{"formula": "pristine W(110)", "case": "reaction ZrCp(NMe2)3 → C11H22N3Zr* + H* (by C-H scission; ZrCp(NMe2)3 = (cyclopentadienyl)tris(dimethylamido)zirconium) at a full inhibitor layer of aniline (bound by aniline → C6H6N* + ½ H2; 2.0 per nm²), 1.48 nm² slab cell, gas phase at 10 Pa", "xc": "transition-state theory on r²SCAN+rVV10", "remark": "not checked against measurements; with estimated vibrations", "base-10 logarithm of the reverse rate coefficient in s⁻¹ at 250 °C": 5.7, "log10 of the reactive sticking probability at 250 °C": -5.0}